Simulation summary

formula	space group	experimental value	theory	conduction-band effective mass [m_e]
MnCd2Rb3Cl9	P-3m1	-	r2SCAN+U+rVV10	0.32
C44H30N4	P-1	-	r2SCAN+rVV10	4.80
Fe2ZnF6	P21/c	-	r2SCAN+U	0.54
AgHgInF6	P42nm	-	r2SCAN	0.47
C16H24CdN8O8	P-1	-	r2SCAN+rVV10	5.40
Bi4Ba5	Cmce	-	r2SCAN+rVV10	1.30
AuRbBr2Cl	C2/m	-	r2SCAN+rVV10	0.16
CeLa2Na3Te6	C2/m	-	r2SCAN+rVV10	15.00
MnBaSi2S6	C2/c	-	r2SCAN	1.60
MgCa2O2Br2	I4/mmm	-	r2SCAN+rVV10	0.82
C14H12ClIN2O3	P-1	-	r2SCAN+rVV10	6.00
LiPO2F2 (lithium phosphorodifluoridate)	C2/c	-	r2SCAN	0.67
AgSrBr6	P-1	-	r2SCAN+rVV10	11.00
RhTeCl	C2/m	-	r2SCAN+rVV10	0.54
Nb2O(PO4)2	Cmce	-	r2SCAN	3.30
PbScRb	P4/nmm	-	r2SCAN	2.90
SrTi4O8	C2/m	-	r2SCAN+U	2.80
C6H13N3O2S	P-1	-	r2SCAN+rVV10	26.00
phenakite-type lithium orthomolybdate	-	-	r2SCAN	38.00
ThSrN2	R-3m	-	r2SCAN	0.46
ZrDy2S5	Pnma	-	r2SCAN	0.81
MnLiRb2H6	P-3m1	-	r2SCAN	1.80
C12H10N2PtS2	C2/c	-	r2SCAN+rVV10	5.80
Sr3BiRhO6	R-3c	-	r2SCAN	5.30
ULiRbTe3	Cmcm	-	r2SCAN+rVV10	5.30
ScSrLiF6	P-31c	-	r2SCAN	44.00
Ag3PS3	P21/c	-	r2SCAN	0.89
Pu3Na4SbS8	R-3m	-	r2SCAN	10.00
MoS2 (moly disulfide)	P-6m2	MoS2 (P63/mmc): electron mass = 0.85 m_e (approximate, electron-doped surface layer, density of order 1e13 cm-2, ARPES)	r2SCAN+rVV10	0.73
YHoSe2Br2	Pmm2	-	r2SCAN+rVV10	1.00
CdRb2GeTe4	I-42m	-	r2SCAN+rVV10	0.36
RuAg2O4	Pnma	-	r2SCAN	2.90